Simulation summary

triclinic GaIn2BNP3 (space group P1)
functional: MACE-MPA-0 (machine-learned potential)
volume: 17.9 Å³/atom

tetragonal CoEuGe3 (space group I4mm)
functional: DFT (PBEsol)
volume: 17.6 Å³/atom

tetragonal SnMgK2Te4 (space group I-42m)
functional: PET-OMat-S+D3(BJ) (machine-learned potential)
volume: 32.9 Å³/atom

trigonal PtPd3P2Te6 (space group P-3m1)
functional: DFT (r2SCAN)
volume: 23.5 Å³/atom

Sb4In2Se3S5Cl2 (space group P1)
functional: DFT (PBEsol)
remark: doubtful
volume: 22.9 Å³/atom

triclinic ZnCu2GeS2Se2 (space group P1)
functional: DFT (r2SCAN)
volume: 20.1 Å³/atom

hexagonal PdSrTe (space group P-6m2)
functional: DFT (r2SCAN)
volume: 26.6 Å³/atom

TaMoRu2Ni2Si6 (space group Cm)
functional: MACE-MPA-0 (machine-learned potential)
volume: 15.2 Å³/atom